aqueous reaction SiF₃-N(SiH₃)₂ + H₂PO₄⁻ (Si–N scission, SiN_x cluster model), explicit solvation by 3 further H2O, 1 mol dm⁻³ etchant, by an associative mechanism by ωB97M-V/SMD//B3LYP-D4 (remark: this method missed its lab check; the vibrations don't confirm a saddle) => Gibbs energy of the fifth transition state relative to the separated reactants (H transfer, 25 °C) -13.4 kJ/mol
cleavage of the Hf–O bond by H₂O₂ (O–O bond retained) in water for the Hf(OH)₂F-OHf(OH)₃ cluster model of HfO₂, 3 additional explicit water molecules, 1 M etchant, pathway in which the metal first binds the incoming group by r2SCAN-D4/SMD//B3LYP-D4 (remark: this method missed its lab check; includes the metal's uptake of water; the metal may hold too few waters; forms with a further bridge, which can be much lower, were left out) => Gibbs energy of the fifth transition state relative to the separated reactants (Hf-O breaks, 25 °C) -71.8 kJ/mol, Gibbs energy of the product complex relative to the separated reactants (25 °C) -76.9 kJ/mol